Calculated properties

Task: estimate the PBEsol result for a neutral Al vacancy defect (site 2 of 4) in monoclinic ordered In0.2Al0.8P0.4As0.6 in Cm (vs. pure elements, 30 atoms/cell).
Answer: formation energy E_f 4.3 eV